Formula, Symmetry, Functional, Result
SrMg6Ag4, P-6m2, r2SCAN, ⟨V_Bader⟩(Sr) 22.1 Å^3; ⟨V_Bader⟩(Mg) 8.8 Å^3; ⟨V_Bader⟩(Ag) 42.1 Å^3
MgTa4Se8, P6_3/mmc, r2SCAN, ⟨V_Bader⟩(Mg) 6.0 Å^3; ⟨V_Bader⟩(Ta) 14.4 Å^3; ⟨V_Bader⟩(Se) 27.4 Å^3
Li2MgPd2In2, R-3m, r2SCAN, ⟨V_Bader⟩(Li) 3.8 Å^3; ⟨V_Bader⟩(Mg) 6.1 Å^3; ⟨V_Bader⟩(Pd) 26.4 Å^3; ⟨V_Bader⟩(In) 26.3 Å^3
Nd10Au3As8O10, I4/m, r2SCAN, ⟨V_Bader⟩(Nd) 18.2 Å^3; ⟨V_Bader⟩(Au) 25.7 Å^3; ⟨V_Bader⟩(As) 26.7 Å^3; ⟨V_Bader⟩(O) 15.2 Å^3
C8H6Br3NO, Pca21, r2SCAN+rVV10, ⟨V_Bader⟩(C) 10.2 Å^3; ⟨V_Bader⟩(H) 6.1 Å^3; ⟨V_Bader⟩(O) 16.9 Å^3; ⟨V_Bader⟩(N) 14.1 Å^3; ⟨V_Bader⟩(Br) 34.7 Å^3
ZrTaAl, Imma, r2SCAN, ⟨V_Bader⟩(Zr) 16.8 Å^3; ⟨V_Bader⟩(Ta) 23.8 Å^3; ⟨V_Bader⟩(Al) 16.9 Å^3
Sc5RuZn4, P4/mmm, r2SCAN, ⟨V_Bader⟩(Sc) 11.8 Å^3; ⟨V_Bader⟩(Ru) 25.2 Å^3; ⟨V_Bader⟩(Zn) 24.1 Å^3
Ti3Ta3Sb2, R32, r2SCAN, ⟨V_Bader⟩(Ti) 11.4 Å^3; ⟨V_Bader⟩(Ta) 19.7 Å^3; ⟨V_Bader⟩(Sb) 25.0 Å^3
Dy2OsB6, Pbam, r2SCAN, ⟨V_Bader⟩(Dy) 13.3 Å^3; ⟨V_Bader⟩(Os) 16.0 Å^3; ⟨V_Bader⟩(B) 8.9 Å^3
sodium monouranate, Pbam, r2SCAN, ⟨V_Bader⟩(Na) 8.4 Å^3; ⟨V_Bader⟩(U) 14.9 Å^3; ⟨V_Bader⟩(O) 16.3 Å^3
KGa3Cl8, C2/m, r2SCAN+rVV10, ⟨V_Bader⟩(K) 22.3 Å^3; ⟨V_Bader⟩(Ga) 15.7 Å^3; ⟨V_Bader⟩(Cl) 32.6 Å^3
Ba2Au17, R-3m, r2SCAN, ⟨V_Bader⟩(Ba) 24.1 Å^3; ⟨V_Bader⟩(Au) 20.0 Å^3